First-principles data

1. hexagonal Cd1 Se3 Zn2 in P6₃mc, No. 186, (10-10)-oriented surface, 7.1 Å film: HSE06@PBE ionization potential (IP) 6.2 eV
2. wurtzite ZnSe, (10-10)-oriented surface, 7.0 Å film: HSE06@PBE ionization potential (IP) 6.4 eV; vs observed: ZnSe (F-43m): ionisation energy 6.82 eV (vacuum-cleaved surface)
3. KYS2 in R-3m, (11-20) surface, 8.1 Å film: DFT (r2SCAN) ionization potential (IP) 4.9 eV
4. alpha-quartz SiO₂ in P3₂21, No. 154, (0001)-oriented surface, 16.3 Å film: r2SCAN0+D4 ionization potential (IP) 10.3 eV; vs observed: SiO2 (amorphous): ionisation energy 9.4 eV
5. monoclinic Bi3 Sb1 Te6 in Cm, No. 8, nanosheet, 2 layers: DFT (LDA) ionization potential (IP) 5.0 eV
6. tetragonal Cs2 F1 I1 in P4/mbm, No. 127, (100)-oriented surface, 8.7 Å film: DFT-PBEsol ionization potential (IP) 3.4 eV
7. tetragonal Cd2 S2 Se1 Zn1 in I-4m2, No. 119, (100)-oriented surface, 6.1 Å film: DFT-PBEsol ionization potential (IP) 5.6 eV
8. orthorhombic Au1 K1 S1 in Cmcm, No. 63, (100)-oriented surface, 9.4 Å film: DFT (r2SCAN) ionization potential (IP) 4.4 eV
9. α-Ga2O3 in R-3c, (0001) surface, 9.0 Å film: DFT-PBEsol ionization potential (IP) 6.9 eV
10. Mo1 S1 Te1, neutral Te-on-S antisite defect (Te_S) in a sheet, 36-atom cell: DFT-PBE (remark: doubtful) ionization potential (IP) 4.5 eV
11. baddeleyite-type TiO₂ in P2₁/c, No. 14, (100)-oriented surface, 14.1 Å film: DFT-PBE ionization potential (IP) 7.6 eV; vs observed: TiO2 (phase not stated): ionisation energy 7.3 eV
12. Ga1 S1, Zn dopant on a Ga site (Zn_Ga) in a sheet, 1 in 18: DFT-PBEsol (remark: doubtful) ionization potential (IP) 6.0 eV
13. Al3P2As in Imm2, (010) surface, 5.9 Å film: PBE+D3 ionization potential (IP) 5.3 eV
14. orthorhombic ordered SnS₀.₅Se₀.₅ in Pmc2₁, No. 26, nanosheet, 1 layer: rev-vdW-DF2 ionization potential (IP) 4.6 eV
15. rhombohedral ordered Ga₀.₈Al₀.₂P₀.₄As₀.₆ in R3m, No. 160, (11-20)-oriented surface, 7.9 Å film: hybrid DFT (HSE06) ionization potential (IP) 5.6 eV
16. tetragonal La1 O8 Si2 Ta1 in I-4m2, No. 119, (100)-oriented surface, 3.5 Å film: DFT-PBE ionization potential (IP) 6.6 eV
17. trigonal As1 Ca1 Sb1 Zn2 in P3m1, No. 156, (11-20)-oriented surface, 4.3 Å film: DFT-PBEsol ionization potential (IP) 4.6 eV
18. rhombohedral ordered Ga₀.₂₅Al₀.₇₅P₀.₇₅As₀.₂₅ in R3m, No. 160, (11-20)-oriented surface, 5.8 Å film: hybrid DFT (HSE06) (remark: doubtful: the step to a band edge, which was taken from another method's bands, may not hold here) ionization potential (IP) 6.0 eV
19. cubic K₃Sb in Fm-3m, No. 225, (110)-oriented surface, 11.6 Å film: optB88-vdW ionization potential (IP) 2.0 eV; vs observed: K3Sb (phase not stated): ionisation energy 2.6 eV (film, effective photoemission threshold of photocathode)
20. rhombohedral Pb4 Sn1 Te5 in R-3m, No. 166, (11-20)-oriented surface, 4.5 Å film: DFT (r2SCAN) ionization potential (IP) 4.8 eV
21. pyrite-type SnO2 in Pa-3, (001) surface, 10.2 Å film: HSE03 ionization potential (IP) 8.2 eV; vs observed: SnO2 (P42/mnm): ionisation energy 7.9 eV (valence band maximum relative to vacuum)
22. tetragonal Nb1 O4 V1 in I4₁md, No. 109, (110)-oriented surface, 9.4 Å film: r2SCAN+rVV10 ionization potential (IP) 5.7 eV
23. trigonal Ge1 S1 Se1 in P3m1, No. 156, nanosheet, 1 layer: HSE03 (remark: doubtful) ionization potential (IP) 5.9 eV
24. trigonal Cd3 S2 Se1 in P3m1, No. 156, (11-20)-oriented surface, 8.5 Å film: HSE06@PBE ionization potential (IP) 6.5 eV
25. C in Fd-3m, (111) surface, 14.4 Å film, hydrogen-capped: HSE06@PBE ionization potential (IP) 4.0 eV
26. monoclinic ordered PbS₀.₈Te₀.₂ in C2/m, No. 12, (110)-oriented surface, 8.2 Å film: DFT-PBE ionization potential (IP) 4.6 eV
27. anatase HfO2 in I41/amd, (001) surface, 10.6 Å film: hybrid DFT (HSE06) ionization potential (IP) 6.9 eV
28. ZrSSe in P3m1, sheet, 2 layers: HSE06@PBE (remark: doubtful) ionization potential (IP) 6.2 eV
29. wurtzite BN, (11-20)-oriented surface, 12.8 Å film: DFT-PBEsol ionization potential (IP) 6.7 eV
30. trigonal Pt1 Se1 Te1 in P3m1, No. 156, nanosheet, 1 layer: DFT (r2SCAN) (remark: doubtful) ionization potential (IP) 5.9 eV
31. chalcopyrite CuAlSe₂, (110)-oriented surface, 7.9 Å film: PBE+D3(BJ) ionization potential (IP) 5.3 eV
32. Cd2ZnS3 in C2, (100) surface, 6.0 Å film: DFT-PBEsol ionization potential (IP) 6.0 eV